DFT results

[GGA-PBE] SrCu2(10-11) surface [P6/mmm]: E_surf = 0.63 J/m²
[r²SCAN] LiMgF3 [R3c], (02-21) surface: E_surf = 0.94 J/m²
[r²SCAN] YCuSb(311) surface [F-43m]: E_surf = 0.84 J/m²
[GGA-PBE] Ba2Pt [P63/mmc], (0001) surface: E_surf = 0.10 J/m²
[vdW-DF-cx] Ruddlesden–Popper Cs2SnI2Cl2(100) surface: E_surf = 0.21 J/m²
[r2SCAN+rVV10] barium thorium oxide (BaThO3) [Pnma], (110) surface: E_surf = 1.02 J/m²
[r2SCAN+rVV10] α-caustic soda(010) surface [Cmcm]: E_surf = 0.08 J/m²
[r²SCAN] Ba2Rh3In(01-12) surface [R-3m]: E_surf = 0.78 J/m²
[GGA-PBE] δ-hafnium(III) nitride(100) surface: E_surf = 1.46 J/m²
[r²SCAN] Pd3CdH2(021) surface [Cmmm]: E_surf = 0.67 J/m²
[r2SCAN+rVV10] KCoO2(10-17) surface [R-3m], no spin: E_surf = 1.01 J/m²
[r²SCAN] BaMg2Pb2(001) surface [I4/mmm]: E_surf = 0.56 J/m²
[r2SCAN+rVV10] KNaThP2(0001) surface [P-3m1] (remark: may be polar): E_surf = 0.16 J/m²
[GGA-PBE] VIr3 [Pm-3m], (111) surface: E_surf = 2.52 J/m²
[r²SCAN] Re3As7(211) surface [Im-3m]: E_surf = 0.82 J/m²
[r²SCAN] CaRh2Si2(105) surface [I4/mmm]: E_surf = 1.47 J/m²
[GGA-PBE] cubic antiperovskite Ca3AuN(100) surface: E_surf = 0.59 J/m²
[r2SCAN+rVV10] CaPt3S4(211) surface [Pm-3n], another cut: E_surf = 1.33 J/m²
[r2SCAN+rVV10] Mo5GeB2(110) surface [I4/mcm]: E_surf = 3.15 J/m²
[rev-vdW-DF2] plumbic oxide (PbO2) [P-3m1], (0001) surface: E_surf = 0.14 J/m²
[GGA-PBE] IrAuBe2(110) surface [Fm-3m]: E_surf = 1.54 J/m²
[GGA-PBE] Pt2Be [I4/mmm], (103) surface: E_surf = 1.70 J/m²
[r2SCAN+rVV10] La2Rh3Ga(10-11) surface [R-3m]: E_surf = 1.51 J/m²
[r2SCAN+rVV10] columbium (Nb) [Im-3m], (110) surface: E_surf = 2.48 J/m²; vs experiment: Nb (Im-3m): mean surface energy = 2.1 J/m² (high temperature, printed temperature unit doubtful)
[GGA-PBE] B19 AuCd [Pmma], (011) surface: E_surf = 0.55 J/m²
[r²SCAN] AcPdSi3(112) surface [I4mm]: E_surf = 1.08 J/m²
[r²SCAN] Mg2CuAs2(01-12) surface [P3m1]: E_surf = 0.58 J/m²
[GGA-PBE] molybdenum (Mo) [Im-3m], (321) surface: E_surf = 3.01 J/m²; vs experiment: Mo (bcc, Im-3m): mean surface energy = 2.2 J/m²
[GGA-PBE] NbPt(110) surface [Cmcm]: E_surf = 2.03 J/m²
[r2SCAN+rVV10] copper(I) orthovanadate (Cu3VO4) [I-42m], (110) surface (remark: perhaps lowered by a distortion): E_surf = 0.68 J/m²
[r2SCAN+rVV10] Ba2Bi [I4/mmm], (110) surface: E_surf = 0.57 J/m²
[GGA-PBE] ReOs(100) surface [Pmma]: E_surf = 2.86 J/m²